Computed values

At the r2SCAN+rVV10 level, the (0001) surface of Zr2AsS2 (R-3m) shows a surface energy γ of 0.16 J/m².

According to DFT (r2SCAN), cubic Ho-Al compound HoAl2 (Fd-3m) has a ρ_calc of 6.12 g/cm^3, a formation energy with respect to competing phases of -93 meV per atom and a DOS(EF) of 0.65 per eV per atom. In the lab, HoAl2 (Fd-3m) shows a density of 6.095 g/cm³ (X-ray density).

According to VASP (r2SCAN), InP with 2×10¹⁴ cm⁻³ C at +0.6% strain has an Eb of 37.1 meV, an RMS radius of 2.70 nm and a freezeout temperature of 58.9 K.

According to DFT (r2SCAN), the (001) surface of YNiBC (P4/nmm) (no spin) has a surface energy γ of 1.44 J/m².